Simulation summary

According to HSE06, HfPb₂O₄ (No. 135) has a calculated minimum direct band gap of 3.35 eV.